First-principles data

Compound & System & Theory & Result \\
\hline
transition state in the aqueous cleavage of the Nb-O bond of NbO(OH)2-ONbO(OH)2 (a cluster model of Nb2O5) by OH⁻ & 3 further explicit waters, etchant at 1 mol/L, hydrolysis; at this point: Nb-O breaks & B3LYP-D4/C-PCM & Nb–O(leaving group) distance 3.083 Å; imag. freq. (abs. value) 67 1/cm \\
gaseous Nb(OH)3⁺ & doublet, cation of: trihydroxoniobium & ωB97X-D3(BJ) & distance from central Nb to ligand O 1.818 Å; bond angle ∠(O–Nb–O) 120 degrees \\